DFT results

One HF molecule in a-GeSe₂ was studied in r²SCAN+rVV10 (remark: not checked against measurements; a learned potential made the glass), where its median lowest-site insertion energy E_ins (5 cells, free-gas reference, negative = bound) equals -0.48 eV and its solution energy E_sol including ZPE at the lowest-energy site (vs. the free gas, negative = bound, median of 5 cells) equals -0.43 eV.
One N2 molecule in a-Na₂Si₂O₅ was studied in r²SCAN+rVV10 (remark: not checked against measurements; a learned potential made the glass), where its median lowest-site insertion energy E_ins (5 cells, free-gas reference, negative = bound) equals -0.10 eV and its solution energy E_sol including ZPE at the lowest-energy site (vs. the free gas, negative = bound, median of 5 cells) equals -0.05 eV.
Within PBE0-D3(BJ) on r²SCAN+rVV10 geometries, one Ne atom in a-MgAl₂O₄ (remark: not checked against measurements; a learned potential made the glass) is found to have a median lowest-site insertion energy E_ins (5 cells, free-gas reference, negative = bound) of 0.43 eV.
Within rev-vdW-DF2 on r²SCAN+rVV10 geometries, one HCl molecule in a-TiSi₂O₆ (remark: not checked against measurements; a learned potential made the glass; for the intact gas, which may also react with the glass; in some cells counted from a lower form of the glass) is found to have a median lowest-site insertion energy E_ins (5 cells, free-gas reference, negative = bound) of -0.42 eV.
Within PBE0-D3(BJ) on r²SCAN+rVV10 geometries, one H2O molecule in a-Nb₂O₅ (remark: not checked against measurements; a learned potential made the glass; for the intact gas, which may also react with the glass; in some cells counted from a lower form of the glass) is found to have a median lowest-site insertion energy E_ins (5 cells, free-gas reference, negative = bound) of -1.25 eV.
One Cl2 molecule in amorphous SiO2 of ordinary density, built by bond switching was studied in PBE0-D3(BJ) on r²SCAN+rVV10 geometries (remark: not checked against measurements; the glass is a bond-switching model), where its median lowest-site insertion energy E_ins (5 cells, free-gas reference, negative = bound) equals -0.47 eV.
Within r²SCAN+rVV10, one Ne atom in amorphous GeS2 (remark: not checked against measurements; a learned potential made the glass; in some cells a lower site may be missing) is found to have a median lowest-site insertion energy E_ins (5 cells, free-gas reference, negative = bound) of -0.12 eV and a solution energy E_sol including ZPE at the lowest-energy site (vs. the free gas, negative = bound, median of 5 cells) of -0.12 eV.